According to optB88-vdW, Ta3Sn in Pm-3n has a N(E) within ~0.4 eV of E_F of 1.007 states/eV per atom. According to r2SCAN, monoclinic Zr2Ta3Ge4(010) surface in No. 14 (slab thickness = 13.9 Å) has a N(E) within ~0.2 eV of E_F of 0.425 states/eV per atom. At the r2SCAN level, hexagonal CuTiGe in No. 186 shows a N(E) within ~0.2 eV of E_F of 0.429 states/eV per atom. According to r²SCAN+SOC, orthorhombic ScPtIn2(001) surface in No. 63 (slab thickness = 3.8 Å) (remark: doubtful: it includes the strain energy of another functional's geometry) has an E_surf of 1.32 J/m2. According to r2SCAN, monoclinic Ge2Si5 in No. 12 has a volume of 20.8 Å³/atom. At the optB86b-vdW level, Ga substituting for Si in FeCoSi in Pnma (25% Ga) shows a N(E) within ~0.4 eV of E_F of 1.055 states/eV per atom, a spin polarization P close to the Fermi level of -35.06 %, a total magnetic moment per cell of 9.257 μ_B and a maximum site-projected spin moment of 2.147 μ_B. At the optPBE-vdW level, Sn substituting for In (next to 12 Cu, 3 Hf and 1 In) in HfCu8In3 in Cm (1 in 9) shows a N(E) within ~0.4 eV of E_F of 0.320 states/eV per atom. According to PBEsol, tetragonal RhCo4(110) surface in No. 139 (slab thickness = 7.2 Å) has a ⟨d_NN⟩ of 2.385 Å, a slab thickness d between the centres of the outermost atoms of 5.606 Å and a separation of the closest pair of atoms of 2.344 Å. At the HSE06 level, monoclinic AlNbO4 in No. 15 shows a calculated bandgap of 4.21 eV. At the r²SCAN+SOC level, tetragonal HfTi2C2N(110) surface in No. 107 (slab thickness = 4.4 Å) shows a N(E) within ~0.2 eV of E_F of 0.285 states/eV per atom. At the MS1 level, monoclinic In3Ga2AlAs6 in No. 6 shows a calculated highest occupied to lowest unoccupied eigenvalue gap of 0.157 eV. At the r2SCAN level, a neutral missing palladium atom (V_Pd) (12-fold site) in hexagonal Pd6Cu2Ge in No. 189 (cell size N_atoms = 27) shows an avg. 1NN radial relaxation around the defect (+ outward, − inward) of -0.049 Å and a maximum displacement of a host atom from its unrelaxed position of 0.105 Å. According to HSE06, the neutral copper interstitial (Cu_i) in monoclinic RhTaO4 in No. 13 (cell size N_atoms = 48) (remark: doubtful: the run may have ended in a false, metastable or unconverged electronic or spin state) has a calculated widest gap in the density of states around E_F of 2.051 eV and a calculated highest occupied to lowest unoccupied eigenvalue gap of 0.000 eV. According to WC, tetragonal RuPtNi2 in No. 123 (remark: doubtful) has an average electron speed at the Fermi level of 2.932 10⁵ m/s. At the OFR2 level, hafnium on the vanadium site (Hf_V) in tetragonal V4Cr3Ir in No. 123 (1 out of 16) (remark: doubtful: it includes the strain energy of another functional's geometry) shows an energy of substitution of 0.86 eV. At the PBEsol level, orthorhombic CdZn3Se2Te2 in No. 38 shows a VRH shear modulus G of 21.94 GPa, a VRH Young's modulus of 57.87 GPa and a Poisson's ratio (Voigt–Reuss–Hill average) of 0.319.